{"formula": "Ti3SiO", "sg": "Cmcm", "xc": "anisotropic Eliashberg theory in r2SCAN", "anisotropic Eliashberg Tc (r2SCAN) [K]": 0.0}